First-principles data

HSE06 run on single N-for-O substitution in a low-density model of amorphous InGaZnO4 at 4.75 g/cm³, on O site, pre-defect bond distances to Ga/In/In = 1.82/2.07/2.17 Å, E_C − E_F = 0, w.r.t. ½N2 and ½O2 (remark: a learned potential made the glass; not checked against measurements, and a related check on crystals missed; one site in one model) finished: E_f (q = +1) = 6.35 eV, E_f (q = -1) = 4.27 eV
LAK on r²SCAN geometries run on a-GaZnO (Ga:Zn = 5:1), Ga atom (bonded to 4 O at 1.83 to 1.88 Å), defect-free, melt-quenched sample 2 (remark: such values missed their lab check; a learned potential made the glass) finished: ⁷¹Ga quadrupolar coupling constant C_Q = 19.9 MHz
r²SCAN with a full core hole run on amorphous 5:1:6 indium-gallium-zinc oxide, O atom (neighbours Zn at 1.99 Å (which has 4 O), In at 2.12 Å (5 O), In at 2.16 Å (5 O)), no defects, quench #2, broadening = 1 eV, energy calibrated to expt. ZnO peak (remark: such values missed their lab check; a learned potential made the glass) finished: O K-edge XANES onset energy at σ = 0.25 Mb = 531.04 eV, centre of gravity of the oxygen K-edge X-ray absorption spectrum over 528–548 eV = 538.23 eV, location of the 1st of 4 maxima in the O K-edge absorption cross-section = 532.7 eV, O K-edge NEXAFS peak energy (2nd peak out of 4) = 534.9 eV, photon energy at the 3rd of 4 O K-edge absorption maxima = 539.0 eV, O K-edge XAS peak position (4th of 4 peaks) = 542.1 eV
rev-vdW-DF2//r²SCAN+rVV10 run on (2,4-dimethylpentadienyl)(ethylcyclopentadienyl)ruthenium adsorbed on amorphous SiO2 with 4.1 F per nm², coverage 0.69 × 10¹⁴ cm⁻², molecular state (remark: not checked against measurements; one small patch, and a learned potential made the glass; the surface is metastable, as it has a lower form) finished: E_ad (negative values indicate attraction to the surface) = -0.64 eV
RPBE + a wind-force scattering model run on Cu2Al3 in P-3m1, no. 164, migration of a lattice Cu atom into a neighboring V_Cu site, 4.1 Å hop along (1, 1, 0) in fractional coordinates (remark: the same calculation in r2SCAN missed its lab check; the jump passes through an intermediate minimum) finished: wind effective charge–resistivity product K for current along the hop direction (negative if the atom is pushed with the electrons) = -90 micro-ohm cm
rev-vdW-DF2//r²SCAN+rVV10 run on bare InAs(110) surface, reaction N (adatom) + As (top layer) → N (top layer) + As (adatom) (an adatom's exchange into the top layer), surface cell area 1.57 nm² (remark: not checked against measurements) finished: reaction energy = 0.24 eV, reaction energy into the product at the optimal site identified = -0.10 eV
transition-state theory on r²SCAN+rVV10 run on H-covered Si(110), reaction Ga(CH3)3(g) + H* → Ga(CH3)2* + CH4(g) (exchange with a surface group; the two bonds swap partners) at a surface Si atom, 1.25 nm² cell (remark: not checked against measurements) finished: lg(r/s⁻¹) per vacant site for reaction from the gas phase at 400 °C and 1 Torr = -6.5, lg(r/s⁻¹) per vacant site for reaction from the gas phase at 600 °C and 1 Torr = -4.9, lg(r/s⁻¹) per vacant site for reaction from the gas phase at 800 °C and 1 Torr = -3.8, lg(r/s⁻¹) per vacant site for reaction from the gas phase at 1000 °C and 1 Torr = -3.1, decadic logarithm of the unimolecular rate constant (s⁻¹) for reaction of the adsorbed complex at 400 °C = 2.7, decadic logarithm of the unimolecular rate constant (s⁻¹) for reaction of the adsorbed complex at 600 °C = 4.8
r²SCAN+rVV10 run on clean InN(0001) 2x2, In adatom model, neutral Mg atom on In's site, surface cell area 1.30 nm² (remark: includes a rearrangement of the surface; the polar slab has an unscreened field) finished: Bader charge of the Mg atom (in the top atomic layer (a site that bears an adatom)) = 1.68 e
ωB97M-V/SMD//B3LYP-D4 run on first transition state in the aqueous cleavage of the Ge-Ge bond of GeH(SiH3)2-GeH3 (a cluster model of SiGe) by OH⁻, 3 further explicit waters, etchant at 1 mol/L, direct path with no adduct; at this point: Ge-O forms, Ge-Ge breaks and H transfer finished: WBI of the Ge–Ge bond to the leaving group = 0.68, IAO net charge q(Ge) of the central atom = 0.21 e, IAO partial charge of the leaving germanium atom = -0.04 e, Wiberg bond index of the forming Ge–O bond = 0.31
rev-vdW-DF2 run on CH3C(O)NCH/Co(0001) adsorption system finished: d_C–O of the adsorbed species = 1.25 Å
RPBE run on theta-TaN, Cu_Ta (remark: not checked against measurements) finished: minimum principal component of the elastic dipole tensor (positive = expansive) = -10.6 eV, middle principal value of the elastic dipole tensor P_ij (positive = expands the crystal) = 1.2 eV, P_1 (elastic dipole principal values ordered P_1 ≥ P_2 ≥ P_3, positive for dilatation of the crystal) = 1.2 eV
HSE06 (relaxed in HSE06) run on an O vacancy holding one H in amorphous In-Ga oxide (In:Ga = 1:2), Fermi level at the conduction band minimum, against ½O2 and ½H2 (remark: a learned potential made the glass; not checked against measurements; some of its traps are shallow in r2SCAN, and may ionise in a larger cell) finished: standard deviation of the formation energy over sites, charge state -1 = 0.58 eV
rev-vdW-DF2 run on one Pt adatom on H-terminated Ru(0001) with H in every fcc hollow (remark: the same calculation in r2SCAN+rVV10 missed its lab check on metal adatoms; the adatom is metastable, as it's lower once it enters or rearranges the surface) finished: E_ads (vs. isolated atom, negative = bound) = -4.213 eV
r²SCAN+rVV10//rev-vdW-DF2 run on reaction Co(acac)3* → Co(acac)2* + acac* on Co/Si-terminated CoSi(100), acac: acetylacetonate (remark: the same calculation in rev-vdW-DF2 missed its lab check; the energy of spin polarization is rev-vdW-DF2's; may be too high, as its change with spin is borrowed; no saddle, and the path may rise further; the slab's lower magnetic state isn't used) finished: proposed-path barrier height above the adsorbed initial state = 1.22 eV, highest energy on the proposed pathway, relative to the vapor-phase reactant = -1.33 eV
PBEsol run on monoclinic (P21/c) Hf0.5Zr0.5O2 with Ga on 3.12% of the cation sites and Ta on 3.12% of the cation sites, stress-free, one quasi-random Hf15Zr15GaTaO64 cell finished: average low-frequency dielectric constant at constant strain = 19.8, lowest eigenvalue of the clamped static dielectric tensor = 16.3, intermediate principal component of the static permittivity tensor (clamped) = 20.5, highest principal component of the static clamped-strain permittivity = 22.5
B3LYP-D4/C-PCM run on the first transition state in the aqueous cleavage of the Si-H bond of Si(OSiH3)3-H (a cluster model of silicon's native oxide) by two HF, 3 further explicit waters, etchant at 1 mol/L, its parts already together, associative path; at this point: Si-F forms and 2 H transfers finished: Si–H_LG distance (LG: leaving group) = 1.463 Å, imaginary-mode frequency ν_i (magnitude) = 126 cm-1, length of the partially formed Si-F bond = 2.146 Å, bond angle between the attacking and departing groups = 78 °
ωB97X-D3(BJ) run on the gas-phase ligand exchange MoO2Cl2 + AlI3 → MoO2ClI + AlClI2 finished: reacting Mo-Cl bond length in reactant 1 = 2.24 Å, Mayer bond order in reactant 1 of the Mo–Cl bond involved in the reaction = 1.00, Mo partial charge in the first reactant (Hirshfeld scheme) = 0.89 e, separation between the Al and I atoms of the second reactant's reacting bond = 2.43 Å, second-reactant Mayer bond order for the Al–I bond that undergoes reaction = 1.29, Hirshfeld charge on Al in the second reactant = 0.35 e
LAK ΔSCF on r²SCAN geometries run on a-InZnO (In:Zn = 1:1), O atom (of a hydroxyl; neighbours Zn at 1.98 Å (which has 5 O), In at 2.24 Å (5 O); H at 0.999 Å; 1.0 Å from the defect) at interstitial H (charge -1; as a hydroxyl; nearest metals Zn at 2.4 Å, Zn at 2.4 Å, Zn at 2.5 Å, In at 2.7 Å and In at 3.0 Å) (remark: a learned potential made the glass; it may ionize in a larger cell; metals trap two of the electrons, and in HSE06 such forms are almost never as stable as charge +1; without the cell's charged background, about 0.2 eV higher per unit of positive charge) finished: oxygen 1s core-level binding energy minus its mean value in the film without defects = 0.19 eV
HSE06 run on zinc-blende GaAs in F-43m, Cu on Ga's site next to a vacancy of As, in its lowest form at each charge finished: lowest principal value of the force dipole tensor at defect charge q = -1, Fermi level at the top of the valence band (positive when it dilates the crystal) = -12.4 eV, intermediate principal value of the elastic dipole tensor (positive = expansive) for charge state -1, Fermi level at the VBM = -5.1 eV, largest eigenvalue of the defect force-dipole tensor at charge -1, with the Fermi level at the valence band edge (positive when the defect expands the lattice) = -1.6 eV
r²SCAN+rVV10 with PBEsol's Born charges and ε∞ run on Ti-site-substituted CaTiO3 in the perovskite structure (5 Hf per 8 f.u.), single SQS cell clamped at its stress-free shape and volume, P1 space group, pseudocubic setting with a ≤ b ≤ c, one domain, T = 0 K (remark: not checked against measurements; the cell is polar, so this may be a frozen ferroelectric's response; r2SCAN+rVV10 overestimates undoped CaTiO3's permittivity) finished: effective dielectric constant along the b axis over a ±1 MV/cm field range = 41.5, induced polarisation along the b axis at 1 MV/cm, in the stiffer sense = 3.44 μC cm⁻², energy storage density at 1 MV/cm along b, in the stiffer direction = 1.70 J/cm³, b-axis polarisation at 1 MV/cm relative to zero field (softer sense) = 3.73 μC cm⁻², energy storage density at 1 MV/cm along b, in the softer direction = 1.90 J/cm³
r²SCAN+rVV10 run on a single Ru adatom on two layers of pseudomorphic Ag on W(110) (remark: the adatom is partly embedded, or the surface buckles under it; probably depends on the cell's size; the added element's arrangement is assumed) finished: ΔE for adatom–surface atom exchange = -0.945 eV
binary-encounter-Bethe (BEB) theory on Hartree-Fock orbitals with an ωB97M-V threshold run on gaseous BeF, name: beryllium monofluoride (remark: not checked against measurements) finished: 70 eV total electron ionisation (EI) cross-section = 2.81 Å², 100 eV total electron ionisation (EI) cross-section = 2.78 Å², 200 eV total electron ionisation (EI) cross-section = 2.32 Å², 500 eV total electron ionisation (EI) cross-section = 1.45 Å², 1000 eV total electron ionisation (EI) cross-section = 0.905 Å²
scalar-relativistic Hartree-Fock run on isolated system of one neutral nickel atom and one neutral tellurium atom, lowest-energy state found, classical scattering from the repulsive branch, as a function of c.m. collision energy (remark: not checked against measurements) finished: transport cross section at 100 eV = 4.43 Å², transport cross section at 300 eV = 2.82 Å², transport cross section at 1000 eV = 1.53 Å², transport cross section at 3000 eV = 0.812 Å²
CCSD(T)//ωB97X-D3(BJ) run on gas-phase dissociative ionization e⁻ + Nb(O)Me3 → Nb(O)Me2⁺ + CH3 + 2 e⁻ (remark: not checked against measurements; some of this molecule's thresholds have a large triples correction) finished: thermodynamic threshold energy at 0 K = 10.45 eV